First-principles data

At the PBEsol level, tetragonal K2Po (I4/mmm) shows an orientationally averaged electronic relative permittivity εr,∞ of 3.962, a direction-averaged n(0) of 1.991 and a double refraction (ne − no) of 0.001.